First-principles data

Formula; Space group; Functional; Formation enthalpy [eV/atom]
H2HfO; Pmmn, #59; r2SCAN; -1.7